{"compound": "neutral complex [Ru(C2H3O2)(OH)3(H2O)2] in water", "system": "octahedral, triplet, ligand bound by 1 carboxyl O; ligand, in any protonation state: acetate", "method": "B3LYP-D4/C-PCM with no outer waters", "length of the bond between Ru and the carboxyl O of the ligand [Å]": 2.073, "smallest Ru–O bond length to a hydroxido ligand [Å]": 1.896, "longest Ru–OH bond [Å]": 1.937, "shortest Ru–O(aqua) bond length [Å]": 2.114, "greatest ruthenium–oxygen bond length to an aqua ligand [Å]": 2.157}